Simulation summary

RPBE run on Si3≡C• dangling bond near the SiO₂/4H-SiC polar-face interfaces, model 4, 0.8 Å into the 4H-SiC from interface 2, the C face, (000-1), of 4H-SiC against SiO2, total charge 0, reaction: C• + H2 → C-H + H (remark: one path at one site in one model; the same calculation in HSE06 missed its lab check) finished: barrier for the forward reaction = 0.38 eV, reverse activation energy = 0.20 eV, total-energy change from initial to final state = 0.18 eV